DFT results

At the PET-MAD-S 1.6 (machine-learned potential) level, monoclinic Nb4AsP3 (space group No. 5) shows an E_form of -1.02 eV per atom. According to PBEsol+D3, a two-dimensional structure of monoclinic Bi2Sb2Se3Te3 (space group No. 6) (1 layer) has a cleavage energy Ecl of 0.51 J/m².